Simulation summary

compound; symmetry; system; method; D(E) averaged from about 0.2 eV below to about 0.2 eV above E_F [states/eV per atom]
CoCu3In6; P3m1; -; BEEF-vdW; 0.337
tetragonal YGeS(100) slab; No. 139; 7.5 Å film; HISS; 0.276
NbWS3Se; P21/m; sheet, 2 layers; rVV10; 0.476
tetragonal Nb2Te; No. 129; ultrathin sheet, 1 layer; r2SCAN+D3(BJ)-ATM; 0.686